Calculated properties

## hafnium zirconate (Pc), Al_Zr-H_i, overall spin moment 1 μB when the defect charge is -1, 0 μB when it is -2, metastable arrangement when it is -2
HSE06 + one-dimensional multiphonon theory results
remark: one charge is never the lowest (negative U); such values missed their lab check badly, and real capture can be far faster
direct multiphonon electron capture cross-section at room temperature, charge state -1: 6.7e-19 cm²
direct multiphonon electron capture cross-section at 150 K, charge state -1: 9.7e-21 cm²
direct multiphonon electron capture cross-section at 450 K, charge state -1: 4.7e-18 cm²
Cn (300 K, direct multiphonon capture, defect charge q = -1 before capture): 5.9e-12 cm³/s
activation energy of the electron capture cross-section near 300 K, charge state -1: 0.14 eV

## monoclinic zirconium(IV) oxide, C_i, overall spin moment 0 μB when the defect charge is 0, 1 μB when it is -1, metastable arrangement when it is 0
HSE06 + one-dimensional multiphonon theory results
remark: one charge is never the lowest (negative U); the host also self-traps holes; from an extrapolated curve; other routes probably dominate; depends on where the coupling is taken; such values missed their lab check badly, and real capture can be far faster
hole capture cross section by direct multiphonon emission at room temperature for the defect in charge state -1: 5.3e-22 cm²
hole capture cross section by direct multiphonon emission at 150 K for the defect in charge state -1: 8.5e-23 cm²
hole capture cross section by direct multiphonon emission at 450 K for the defect in charge state -1: 5.8e-21 cm²
hole trapping coefficient at room temperature via direct multiphonon emission, trap charge state -1 prior to capture: 3.4e-15 cm³/s
local Arrhenius activation energy of the cross-section for capturing a hole at charge -1, near 300 K: 0.12 eV

## wurtzite aluminium nitride (P63mc), Pt_Al, μ_tot(q = +2) = 1 μB, μ_tot(q = +1) = 2 μB
HSE06 + one-dimensional multiphonon theory results
remark: from an extrapolated curve; other routes probably dominate; such values missed their lab check badly, and real capture can be far faster
hole capture cross section by direct multiphonon emission at room temperature for the defect in charge state +1: 1.7e-21 cm²
hole capture cross section by direct multiphonon emission at 150 K for the defect in charge state +1: 2.3e-22 cm²
hole capture cross section by direct multiphonon emission at 450 K for the defect in charge state +1: 4e-21 cm²
hole trapping coefficient at room temperature via direct multiphonon emission, trap charge state +1 prior to capture: 1.6e-14 cm³/s
local Arrhenius activation energy of the cross-section for capturing a hole at charge +1, near 300 K: 0.06 eV

## sapphire (aluminum(III) oxide), C_O-H_i, μ_tot(q = +1) = 0 μB, μ_tot(q = 0) = 1 μB
HSE06 + one-dimensional multiphonon theory results
remark: a lower electronic state was found; one vibration describes it poorly; from an extrapolated curve; other routes probably dominate; depends on where the coupling is taken; such values missed their lab check badly, and real capture can be far faster
direct multiphonon electron capture cross-section at room temperature, charge state +1: 2.2e-17 cm²
direct multiphonon electron capture cross-section at 150 K, charge state +1: 4e-17 cm²
direct multiphonon electron capture cross-section at 450 K, charge state +1: 1.6e-17 cm²
Cn (300 K, direct multiphonon capture, defect charge q = +1 before capture): 4.1e-10 cm³/s
activation energy of the electron capture cross-section near 300 K, charge state +1: -0.02 eV

## ferroelectric orthorhombic hafnium(IV) oxide, N_O, oxygen site having 3 hafnium neighbours, mean distance 2.10 Å, excess of spin-up over spin-down worth 1 μB at charge +2 and 0 μB at charge +1, charge +1 relaxed to a metastable form
HSE06 + one-dimensional multiphonon theory results
remark: such values missed their lab check badly, and real capture can be far faster
hole capture cross section by direct multiphonon emission at room temperature for the defect in charge state +1: 5.9e-19 cm²
hole capture cross section by direct multiphonon emission at 150 K for the defect in charge state +1: 5.4e-20 cm²
hole capture cross section by direct multiphonon emission at 450 K for the defect in charge state +1: 2.5e-18 cm²
hole trapping coefficient at room temperature via direct multiphonon emission, trap charge state +1 prior to capture: 3.7e-12 cm³/s
local Arrhenius activation energy of the cross-section for capturing a hole at charge +1, near 300 K: 0.09 eV